rutile TiO2 with 1 Mg for Ti and 1 O vacancy in 8 formula units, lowest arrangement found, (110) film at 0% biaxial strain, space group Cm, the ideal rutile cell's axes a ≤ b by LDA (remark: the same calculation in r2SCAN+rVV10 missed its lab check; for one orientation of the dopants; the cell is polar, so this may be a frozen ferroelectric's response; r2SCAN+rVV10 missed a lab check of how strain shifts anatase's soft mode; undoped rutile TiO2 comes out much too soft) → ω_soft (E ∥ a) 91 cm^-1, polar soft-mode frequency ωSM along b 91 cm^-1, soft-mode frequency along the c axis 120 cm^-1, Δε_soft/ε_ion along a 0.12, fractional soft-mode contribution to ε_ion along b 0.12, fraction of the c-axis ionic permittivity due to the soft mode 0.11
PbTiO3 with the perovskite structure, (001)-oriented film under -2% biaxial strain, space group P4mm, pseudocubic setting with a ≤ b by r2SCAN+rVV10 (remark: this method missed its lab check; the cell is polar, so this may be a frozen ferroelectric's response; r2SCAN+rVV10 missed a lab check of how strain shifts anatase's soft mode) → ω_soft (E ∥ a) 85 cm^-1, polar soft-mode frequency ωSM along b 85 cm^-1, soft-mode frequency along the c axis 148 cm^-1, Δε_soft/ε_ion along a 0.67, fractional soft-mode contribution to ε_ion along b 0.67, fraction of the c-axis ionic permittivity due to the soft mode 0.61
(001)-oriented TiO2/SnO2 superlattice in the rutile structure, P21/c phase, 2/1 cation-layer periodicity, no external stress, ideal rutile frame with a ≤ b by LDA (remark: the same calculation in r2SCAN+rVV10 missed its lab check; the rutile cell can't hold a distortion that may lower it; its symmetry isn't settled; undoped rutile TiO2 comes out much too soft) → ω_soft (E ∥ a) 189 cm^-1, polar soft-mode frequency ωSM along b 189 cm^-1, soft-mode frequency along the c axis 279 cm^-1, Δε_soft/ε_ion along a 0.89, fractional soft-mode contribution to ε_ion along b 0.89, fraction of the c-axis ionic permittivity due to the soft mode 0.93
Hf-substituted perovskite SrTiO3 (1 Hf on Ti sites per 4 formula units), (001)-oriented film under -3% biaxial strain, space group P4, pseudocubic setting with a ≤ b by LDA (remark: the same calculation in r2SCAN+rVV10 missed its lab check; for one orientation of the dopants; the cell is polar, so this may be a frozen ferroelectric's response; r2SCAN+rVV10 missed a lab check of how strain shifts anatase's soft mode; omits the quantum motion that keeps real SrTiO3 non-polar) → ω_soft (E ∥ a) 139 cm^-1, polar soft-mode frequency ωSM along b 139 cm^-1, soft-mode frequency along the c axis 136 cm^-1, Δε_soft/ε_ion along a 0.14, fractional soft-mode contribution to ε_ion along b 0.14, fraction of the c-axis ionic permittivity due to the soft mode 0.11
defective BaTiO3 in the perovskite structure with 1 Ba vacancy and 2 Ti-site Nb per 8 f.u., lowest-energy config. found, stress = 0, SG Cm, pseudocubic a ≤ b ≤ c by r2SCAN+rVV10 (remark: this method missed its lab check; the cell is polar, so this may be a frozen ferroelectric's response) → ω_soft (E ∥ a) 210 cm^-1, polar soft-mode frequency ωSM along b 210 cm^-1, soft-mode frequency along the c axis 84 cm^-1, Δε_soft/ε_ion along a 0.15, fractional soft-mode contribution to ε_ion along b 0.15, fraction of the c-axis ionic permittivity due to the soft mode 0.80
CaTiO3 with the perovskite structure, (001) film clamped to the lattice of SrMoO3, space group Pmn21, pseudocubic axes a ≤ b by GGA-PBEsol (remark: the same calculation in r2SCAN+rVV10 missed its lab check; the cell is polar, so this may be a frozen ferroelectric's response; r2SCAN+rVV10 missed a lab check of how strain shifts anatase's soft mode) → ω_soft (E ∥ a) 135 cm^-1, polar soft-mode frequency ωSM along b 135 cm^-1, soft-mode frequency along the c axis 151 cm^-1, Δε_soft/ε_ion along a 0.11, fractional soft-mode contribution to ε_ion along b 0.11, fraction of the c-axis ionic permittivity due to the soft mode 0.18
anatase TiO2:Sc,Sb (4 Sc and 4 Sb at Ti sites, 8-formula-unit cell), most stable of the configurations tested, unstressed I-4m2 structure, axes as in ideal anatase with a ≤ b by r2SCAN+rVV10 (remark: this method missed its lab check) → ω_soft (E ∥ a) 286 cm^-1, polar soft-mode frequency ωSM along b 286 cm^-1, soft-mode frequency along the c axis 366 cm^-1, Δε_soft/ε_ion along a 0.39, fractional soft-mode contribution to ε_ion along b 0.39, fraction of the c-axis ionic permittivity due to the soft mode 0.27
MgO in the rock-salt structure with Be occupying 2 of the 16 Mg sites in the cell, one quasi-random cell, (001) film at 0% biaxial strain, space group Cm, pseudocubic axes a ≤ b by LDA (remark: the same calculation in r2SCAN+rVV10 missed its lab check; r2SCAN+rVV10 missed a lab check of how strain shifts anatase's soft mode) → ω_soft (E ∥ a) 461 cm^-1, polar soft-mode frequency ωSM along b 403 cm^-1, soft-mode frequency along the c axis 449 cm^-1, Δε_soft/ε_ion along a 0.13, fractional soft-mode contribution to ε_ion along b 0.19, fraction of the c-axis ionic permittivity due to the soft mode 0.10
Ruddlesden-Popper phase Ba4Zr3O10, zero-stress I4/mmm geometry, axes as in the high-symmetry RP parent cell, a ≤ b by r2SCAN+rVV10 (remark: this method missed its lab check) → ω_soft (E ∥ a) 111 cm^-1, polar soft-mode frequency ωSM along b 111 cm^-1, soft-mode frequency along the c axis 134 cm^-1, Δε_soft/ε_ion along a 0.29, fractional soft-mode contribution to ε_ion along b 0.29, fraction of the c-axis ionic permittivity due to the soft mode 0.43
TiO2 (anatase, 8 f.u. cell, 4 Te in place of Ti), one SQS realization, zero-stress geometry, s.g. P1, axes in the parent anatase setting with a ≤ b by GGA-PBEsol (remark: the same calculation in r2SCAN+rVV10 missed its lab check; the anatase cell is partly reconstructed; functionals give different forms of the anatase cell; the cell is polar, so this may be a frozen ferroelectric's response) → ω_soft (E ∥ a) 71 cm^-1, polar soft-mode frequency ωSM along b 103 cm^-1, soft-mode frequency along the c axis 65 cm^-1, Δε_soft/ε_ion along a 0.14, fractional soft-mode contribution to ε_ion along b 0.16, fraction of the c-axis ionic permittivity due to the soft mode 0.17
Hf-substituted perovskite SrTiO3 (1 Hf on Ti sites per 4 formula units), (001) film coherently strained to LaNiO3, space group P4, pseudocubic axes with a ≤ b by r2SCAN+rVV10 (remark: this method missed its lab check; for one orientation of the dopants; the cell is polar, so this may be a frozen ferroelectric's response; r2SCAN+rVV10 missed a lab check of how strain shifts anatase's soft mode; omits the quantum motion that keeps real SrTiO3 non-polar) → ω_soft (E ∥ a) 200 cm^-1, polar soft-mode frequency ωSM along b 200 cm^-1, soft-mode frequency along the c axis 130 cm^-1, Δε_soft/ε_ion along a 0.59, fractional soft-mode contribution to ε_ion along b 0.59, fraction of the c-axis ionic permittivity due to the soft mode 0.16
rutile cell of 8 TiO2 formula units in which hafnium replaces 1 of the titanium atoms, (110) film clamped to the lattice of IrO2, space group Imm2, the ideal rutile cell's axes a ≤ b by r2SCAN+rVV10 (remark: this method missed its lab check; functionals give different space groups; for one orientation of the dopants; the cell is polar, so this may be a frozen ferroelectric's response; r2SCAN+rVV10 missed a lab check of how strain shifts anatase's soft mode; undoped rutile TiO2 comes out much too soft) → ω_soft (E ∥ a) 23 cm^-1, polar soft-mode frequency ωSM along b 23 cm^-1, soft-mode frequency along the c axis 109 cm^-1, Δε_soft/ε_ion along a 0.46, fractional soft-mode contribution to ε_ion along b 0.46, fraction of the c-axis ionic permittivity due to the soft mode 0.39
rutile cell of 8 TiO2 formula units in which germanium replaces 1 of the titanium atoms, (110) film at +2% biaxial strain, space group Cm, the ideal rutile cell's axes a ≤ b by LDA (remark: the same calculation in r2SCAN+rVV10 missed its lab check; functionals disagree on whether it's polar; for one orientation of the dopants; the soft mode is very sensitive to the pseudopotentials; the cell is polar, so this may be a frozen ferroelectric's response; r2SCAN+rVV10 missed a lab check of how strain shifts anatase's soft mode; undoped rutile TiO2 comes out much too soft) → ω_soft (E ∥ a) 37 cm^-1, polar soft-mode frequency ωSM along b 37 cm^-1, soft-mode frequency along the c axis 37 cm^-1, Δε_soft/ε_ion along a 0.49, fractional soft-mode contribution to ε_ion along b 0.49, fraction of the c-axis ionic permittivity due to the soft mode 0.31
rutile TiO2 with 2 Al_Ti and 2 Li_i per 8-f.u. cell, lowest-energy configuration found, relaxed to zero stress, space group C2, parent rutile axes with a ≤ b by r2SCAN+rVV10 (remark: this method missed its lab check; undoped rutile TiO2 comes out much too soft) → ω_soft (E ∥ a) 210 cm^-1, polar soft-mode frequency ωSM along b 210 cm^-1, soft-mode frequency along the c axis 167 cm^-1, Δε_soft/ε_ion along a 0.38, fractional soft-mode contribution to ε_ion along b 0.27, fraction of the c-axis ionic permittivity due to the soft mode 0.31
(001)-oriented TiO2/GeO2 superlattice in the rutile structure, P-421m phase, 2/2 cation-layer periodicity, no external stress, ideal rutile frame with a ≤ b by GGA-PBEsol (remark: the same calculation in r2SCAN+rVV10 missed its lab check; undoped rutile TiO2 comes out much too soft) → ω_soft (E ∥ a) 45 cm^-1, polar soft-mode frequency ωSM along b 45 cm^-1, soft-mode frequency along the c axis 346 cm^-1, Δε_soft/ε_ion along a 0.93, fractional soft-mode contribution to ε_ion along b 0.93, fraction of the c-axis ionic permittivity due to the soft mode 0.99
perovskite SrHfO3 with 1 Mg for Sr in 8 formula units, stress-free, space group Pm, pseudocubic axes a ≤ b ≤ c by r2SCAN+rVV10 (remark: this method missed its lab check) → ω_soft (E ∥ a) 255 cm^-1, polar soft-mode frequency ωSM along b 187 cm^-1, soft-mode frequency along the c axis 195 cm^-1, Δε_soft/ε_ion along a 0.13, fractional soft-mode contribution to ε_ion along b 0.13, fraction of the c-axis ionic permittivity due to the soft mode 0.22
MgO in the rock-salt structure with Ba occupying 1 of the 16 Mg sites in the cell, stress-free, space group Im-3m, pseudocubic axes a ≤ b ≤ c by LDA (remark: the same calculation in r2SCAN+rVV10 missed its lab check) → ω_soft (E ∥ a) 99 cm^-1, polar soft-mode frequency ωSM along b 99 cm^-1, soft-mode frequency along the c axis 99 cm^-1, Δε_soft/ε_ion along a 0.41, fractional soft-mode contribution to ε_ion along b 0.41, fraction of the c-axis ionic permittivity due to the soft mode 0.41
TiO2:Y (rutile, 2 Y_Ti + 1 V_O in 24 f.u.), lowest-energy configuration found, relaxed to zero stress, space group P1, parent rutile axes with a ≤ b by GGA-PBEsol (remark: the same calculation in r2SCAN+rVV10 missed its lab check; the rutile cell can't hold a distortion that may lower it; the cell is polar, so this may be a frozen ferroelectric's response; undoped rutile TiO2 comes out much too soft) → ω_soft (E ∥ a) 118 cm^-1, polar soft-mode frequency ωSM along b 52 cm^-1, soft-mode frequency along the c axis 36 cm^-1, Δε_soft/ε_ion along a 0.08, fractional soft-mode contribution to ε_ion along b 0.11, fraction of the c-axis ionic permittivity due to the soft mode 0.47
rutile TiO2 with 2 Ga for Ti and 2 interstitial H in 8 formula units, lowest arrangement found, stress-free, space group P1, the ideal rutile cell's axes a ≤ b by LDA (remark: the same calculation in r2SCAN+rVV10 missed its lab check; undoped rutile TiO2 comes out much too soft) → ω_soft (E ∥ a) 93 cm^-1, polar soft-mode frequency ωSM along b 101 cm^-1, soft-mode frequency along the c axis 119 cm^-1, Δε_soft/ε_ion along a 0.15, fractional soft-mode contribution to ε_ion along b 0.34, fraction of the c-axis ionic permittivity due to the soft mode 0.16
Ruddlesden-Popper Ca2HfO4, stress-free, space group Pbca, the ideal Ruddlesden-Popper cell's axes a ≤ b by r2SCAN+rVV10 (remark: this method missed its lab check) → ω_soft (E ∥ a) 100 cm^-1, polar soft-mode frequency ωSM along b 100 cm^-1, soft-mode frequency along the c axis 190 cm^-1, Δε_soft/ε_ion along a 0.11, fractional soft-mode contribution to ε_ion along b 0.11, fraction of the c-axis ionic permittivity due to the soft mode 0.21
SrTiO3 with the perovskite structure, (110)-oriented film under +0.5% biaxial strain, space group P1, pseudocubic setting with a ≤ b by r2SCAN+rVV10 (remark: this method missed its lab check; functionals disagree on how polar it is; the cell is polar, so this may be a frozen ferroelectric's response; its symmetry isn't settled; r2SCAN+rVV10 missed a lab check of how strain shifts anatase's soft mode; omits the quantum motion that keeps real SrTiO3 non-polar) → ω_soft (E ∥ a) 63 cm^-1, polar soft-mode frequency ωSM along b 22 cm^-1, soft-mode frequency along the c axis 22 cm^-1, Δε_soft/ε_ion along a 0.75, fractional soft-mode contribution to ε_ion along b 0.27, fraction of the c-axis ionic permittivity due to the soft mode 0.28
anatase TiO2 with 3 Hf for Ti in 8 formula units, one quasi-random cell, stress-free, space group P2, the ideal anatase cell's axes a ≤ b by LDA (remark: the same calculation in r2SCAN+rVV10 missed its lab check) → ω_soft (E ∥ a) 41 cm^-1, polar soft-mode frequency ωSM along b 41 cm^-1, soft-mode frequency along the c axis 287 cm^-1, Δε_soft/ε_ion along a 0.12, fractional soft-mode contribution to ε_ion along b 0.12, fraction of the c-axis ionic permittivity due to the soft mode 0.28
perovskite CaTiO3 with 1 Sc for Ti and 1 Ta for Ti in 8 formula units, lowest arrangement found, stress-free, space group P1, pseudocubic axes a ≤ b ≤ c by GGA-PBEsol (remark: the same calculation in r2SCAN+rVV10 missed its lab check; the cell is polar, so this may be a frozen ferroelectric's response) → ω_soft (E ∥ a) 51 cm^-1, polar soft-mode frequency ωSM along b 51 cm^-1, soft-mode frequency along the c axis 70 cm^-1, Δε_soft/ε_ion along a 0.18, fractional soft-mode contribution to ε_ion along b 0.49, fraction of the c-axis ionic permittivity due to the soft mode 0.39
BaTiO3 with the perovskite structure, (110)-oriented film under 0% biaxial strain, space group R3m, pseudocubic setting with a ≤ b by LDA (remark: the same calculation in r2SCAN+rVV10 missed its lab check; the cell is polar, so this may be a frozen ferroelectric's response; r2SCAN+rVV10 missed a lab check of how strain shifts anatase's soft mode) → ω_soft (E ∥ a) 160 cm^-1, polar soft-mode frequency ωSM along b 160 cm^-1, soft-mode frequency along the c axis 160 cm^-1, Δε_soft/ε_ion along a 0.18, fractional soft-mode contribution to ε_ion along b 0.18, fraction of the c-axis ionic permittivity due to the soft mode 0.75